First-principles data

TiNi2Si6 (Immm), +2% biaxial strain in the (010) plane, other dimensions held by r2SCAN → average nearest-neighbor distance ⟨d$_{NN}$⟩ 2.404 Å, shortest Si–neighbor distance in the first coordination shell 2.352 Å, maximum first-shell Si–neighbour separation r$_{max}$ 2.846 Å
Cr8 Ni1 (I4/mmm, no. 139) by PBEsol → single-crystal elastic constant C33 452.5 GPa, single-crystal elastic constant C44 56.52 GPa, Poisson's ratio (Voigt–Reuss–Hill average) 0.367, polycrystalline P-wave velocity 6.901 km s⁻¹, polycrystalline shear wave velocity 3.159 km s⁻¹, Θ$_D$ (elastic) 474.7 K
Mg1 S3 Te3 Zn5 (P3m1, no. 156) by MACE-MPA-0 (machine-learned potential) → single-crystal elastic constant C44 10.70 GPa, Poisson's ratio (Voigt–Reuss–Hill average) 0.369, polycrystalline P-wave velocity 3.670 km s⁻¹, polycrystalline shear wave velocity 1.669 km s⁻¹, Θ$_D$ (elastic) 190.4 K
Yb2NiPdSb2 (P-4m2), on the lattice of Yb2PdPtSb2 by SevenNet-l3i5 (machine-learned potential) → single-crystal elastic constant C44 13.16 GPa, Poisson's ratio (Voigt–Reuss–Hill average) 0.337, polycrystalline P-wave velocity 3.008 km s⁻¹, polycrystalline shear wave velocity 1.493 km s⁻¹, Θ$_D$ (elastic) 172.3 K
Cd1 Mn1 Ni2 (I4/mmm, no. 139) by HSE12s → net magnetic moment μ 0.00 μ_B/atom
PbS2 (P63mc), on the lattice of SnS2 by r2SCAN+rVV10 → average nearest-neighbor distance ⟨d$_{NN}$⟩ 2.644 Å, average distance from the Pb site to its 6 nearest neighbors 2.645 Å
Mg1 Te3 Zn2 (I$\bar{4}$m2, no. 119) by PBEsol → a 4.363 Å, c lattice constant 18.73 Å, density 5.009 g/cm^3, average nearest-neighbor distance ⟨d$_{NN}$⟩ 2.663 Å
Ca1 O1 Se2 Si1 (P2$_1$2$_1$2$_1$, no. 19) by r2SCANh → calculated lowest direct band-gap energy E$_{dir}$ 4.417 eV
ordered GeMgS$_{0.5}$Te$_{1.5}$ (P4/mmm, no. 123) by SCAN (remark: doubtful: it includes the strain energy of another functional's geometry) → E$_{form}$ -0.55 eV atom⁻¹
Y6WO12 (R-3), at 4 GPa by PBEsol → E$_{onset}$ (α = 10 μm⁻¹) 3.638 eV, reflectance (589 nm) 16.05 %, RI at 589 nm 2.337, Im(ñ) at 589 nm 0.000, RI at 193 nm 2.513, Im(ñ) at 193 nm 0.753
Pt3 Rh4 (Imm2, no. 44) by BEEF-vdW (remark: doubtful: it includes the strain energy of another functional's geometry) → E$_{form}$ 0.03 eV atom⁻¹
Ga2 Mn2 Si1 (P$\bar{3}$m1, no. 164), -3% isotropic strain within the (0001) plane by r2SCAN (remark: doubtful) → strain energy 24.31 meV per atom, average in-plane stress (σ$_{xx}$ + σ$_{yy}$)/2 (tensile > 0) -9.412 GPa
HfV3Al2C2 (P3m1) by GAM (remark: doubtful: it includes the strain energy of another functional's geometry) → E$_{form}$ -0.24 eV atom⁻¹
Ga2 Ti5 Zn1 (I4/mmm, no. 139) by MS2 → DOS within ~0.2 eV of E$_F$ 0.915 states/eV per atom
Ni1 Pd1 Si2 (P4mm, no. 99) by LDA → DOS within ~0.2 eV of E$_F$ 0.275 states/eV per atom, mean magnitude of the group velocity on the Fermi surface 6.463 10⁵ m/s
Au1 Pd1 V1 (Pmmm, no. 47) by OFR2 → DOS within ~0.2 eV of E$_F$ 0.740 states/eV per atom